Calculations on cubic CeSb [#225] with r2SCAN+rVV10 yield an electrons per atom (filled shells, Ce 4f) of 1.2 and a band centre from the Fermi level (filled shells, Ce 4f) of -0.12 eV.